DFT results

Calculations on atomic hydrogen on chlorine-terminated germanium (100) (2×1) with one chlorine per dimer atom (surface coverage 0.78 /nm²) with r²SCAN+rVV10 (remark: not checked against measurements; distant slab atoms move, so it may depend on the cell's size; a bond of the surface opens) yield an adsorption energy (negative if bound) of -1.46 eV and an adsorption energy (against half a free H2 molecule) of 0.88 eV.
With rev-vdW-DF2//r²SCAN+rVV10, we obtain for PH3 adsorbed on bare Si(100), with buckled dimers (p(2×2)) (coverage 0.85 per nm², intact) (remark: the same calculation in r2SCAN+rVV10 missed its lab check) an adsorption energy (negative if bound) of -1.13 eV.
Calculations on Al(CH₃CH(CH₂)CH₃)Br₂ adsorbate on Al₃Ti(110) with Al termination with RPBE//rev-vdW-DF2 (remark: the same calculation in rev-vdW-DF2 missed its lab check) yield an adsorption energy (negative if bound) of -0.80 eV and a formation energy (against Al(s), HBr(g), CH4(g) and H2(g)) of 0.25 eV.
Calculations on TaF₅ adsorbed on the N-terminated (10-11) surface of ε-TaN with optB88-vdW//rev-vdW-DF2 (remark: the same calculation in rev-vdW-DF2 missed its lab check; some starts fell apart, so it may be short-lived) yield an adsorption energy (negative if bound) of -3.49 eV and a formation energy (against Ta(s), HF(g) and H2(g)) of -9.21 eV.
Calculations on CH4 adsorbed on Ir(111) with rev-vdW-DF2 (remark: this method missed its lab check) yield an adsorption energy (negative if bound) of -0.14 eV.
Calculations on CH₄ on (2×1) Si₀.₅Ge₀.₅(100) with the dimer dangling bonds saturated by hydrogen, one H per dimer atom (molecular adsorbate, areal density 0.82 nm⁻²) with RPA@PBEsol//r²SCAN+rVV10 (remark: not checked against measurements; one random arrangement of the alloy) yield an adsorption energy (negative if bound) of -0.11 eV.
Calculations on RuF₃ adsorbed on Al-terminated RuAl(100) precovered with 11.2 F per nm² (supercell area of 1.07 nm²) with RPBE//rev-vdW-DF2 (remark: the same calculation in rev-vdW-DF2 missed its lab check on clean surfaces; the surface itself rearranges; the layer rearranges into a higher form than its reference, and a lower one may exist) yield an adsorption energy (negative if bound) of -1.98 eV.
Calculations on CO adsorbed on Al-terminated γ-TiAl(110) with r²SCAN+rVV10//rev-vdW-DF2 (remark: the same calculation in rev-vdW-DF2 missed its lab check; the slab's lower magnetic state isn't used) yield an adsorption energy (negative if bound) of -1.69 eV and a formation energy (against CH4(g), H2O(g) and H2(g)) of 1.38 eV.
With r²SCAN+rVV10//rev-vdW-DF2, we obtain for CH₃OH(ads) on the mixed Ni–Si termination of NiSi(010) (unit cell edges b < a < c) (remark: the same calculation in rev-vdW-DF2 missed its lab check) an adsorption energy (negative if bound) of -1.05 eV and a formation energy (against CH4(g), H2O(g) and H2(g)) of 0.22 eV.
Calculations on Hf(OMe)4 adsorbed on amorphous Al2O3 with 7.2 OH per nm² (molecular adsorbate, areal density 0.90 nm⁻²) with rev-vdW-DF2//r²SCAN+rVV10 (remark: not checked against measurements; partly dissociated, with a bond stretched by over 18%; one small patch, and a learned potential made the glass; counts from the monomer, though the vapour can be largely dimers; the surface is metastable, as it has a lower form; a bond of the surface opens) yield an adsorption energy (negative if bound) of -2.45 eV.
With RPA@PBEsol//r²SCAN+rVV10, we obtain for NH₃ on clean GaN(10-10) (molecular adsorbate, areal density 1.01 nm⁻²) (remark: not checked against measurements) an adsorption energy (negative if bound) of -1.47 eV.
With RPBE-D3//r²SCAN+rVV10, we obtain for the SiH₄/H-diamond(111) adsorption system (one H per top C atom) (molecular adsorbate, areal density 1.14 nm⁻²) (remark: not checked against measurements) an adsorption energy (negative if bound) of -0.17 eV.
Calculations on an adsorbed Cl atom on the Si-terminated PtSi(011) surface (axes b < a < c) with optB88-vdW//rev-vdW-DF2 (remark: the same calculation in rev-vdW-DF2 missed its lab check) yield an adsorption energy (negative if bound) of -3.79 eV and a formation energy (against HCl(g) and H2(g)) of -1.58 eV.
Calculations on Si₂H₆ on the Si/Ti-terminated C54 TiSi₂(131) surface (a < b < c setting) with RPBE//rev-vdW-DF2 (remark: the same calculation in rev-vdW-DF2 missed its lab check) yield an adsorption energy (negative if bound) of -0.67 eV and a formation energy (against SiH4(g) and H2(g)) of -0.55 eV.
Calculations on SiH2I2 adsorbed on TiN(111), with a full layer of O in the places of the next N (coverage 1.08 per nm², intact) with r²SCAN+rVV10 (remark: not checked against measurements; an idealized termination) yield an adsorption energy (negative if bound) of -0.46 eV.
Calculations on Hf(NEtMe)4 adsorbed on amorphous SiO2 with 4.1 Si-CH3 per nm² (coverage 0.69 per nm², intact) with r²SCAN+rVV10 (remark: not checked against measurements; one small patch, and a learned potential made the glass) yield an adsorption energy (negative if bound) of -0.89 eV.